Computed values

Task: estimate the r2SCAN+rVV10 result for KRe2O4F7 (P2/c).
Answer: electron band mass 6.20 m_e

Task: estimate the DFT-r2SCAN result for Rb2AsO3F (Pnma).
Answer: electron band mass 0.52 m_e

Q: What does DFT-r2SCAN give for monoclinic CuNb2O6 (P21/c)?
A: The electron band mass is 10.00 m_e.

Q: What does r2SCAN+U give for Tl2NiInF6 (Fm-3m)?
A: The electron band mass is 1.30 m_e.

Q: What does r2SCAN+rVV10 give for Rb2SbBrCl6 (P-1)?
A: The electron band mass is 0.58 m_e.

Task: estimate the r2SCAN+rVV10 result for Cu2CrS4 (P-42m).
Answer: electron band mass 2.60 m_e

Task: estimate the r2SCAN+U result for double perovskite La2CoPtO6.
Answer: electron band mass 2.50 m_e

Q: What does r2SCAN+rVV10 give for protactinium oxytribromide (C2/m)?
A: The electron band mass is 26.00 m_e.

Q: What does r2SCAN+rVV10 give for CuC6N2H4SCl (Ima2)?
A: The electron band mass is 3.20 m_e.

Q: What does r2SCAN+rVV10 give for Nb2Te6I (P21/c)?
A: The electron band mass is 1.10 m_e.

Q: What does DFT-r2SCAN give for Cs2NaNbOF5 (I4mm)?
A: The electron band mass is 20.00 m_e.

Q: What does r2SCAN+rVV10 give for C6H4N6O8Pb3 (C2/c)?
A: The electron band mass is 1.40 m_e.

Q: What does DFT-r2SCAN give for BaMnPF (P4/nmm)?
A: The electron band mass is 3.20 m_e.

Task: estimate the DFT-r2SCAN result for CaAg2NpS4 (I-4m2).
Answer: electron band mass 3.20 m_e

Q: What does r2SCAN+rVV10 give for AgPb2BrCl4 (C2/m)?
A: The electron band mass is 0.55 m_e.

Task: estimate the r2SCAN+rVV10 result for C9H10N2S2 (P-1).
Answer: electron band mass 3.20 m_e